r2SCAN+rVV10 run on Sr(C5Me5)2 adsorbed on α-cristobalite SiO2(101) with 4.9 single silanols per nm², coverage 0.61 per nm², intact (remark: at best metastable, as a reacted form is lower in r2SCAN+rVV10) finished: d_min(Sr_ads-O_surf) = 2.79 angstrom, largest change in Sr–C bond distance upon adsorption = 0.308 angstrom, maximum change in C–C bond length upon adsorption = -0.012 angstrom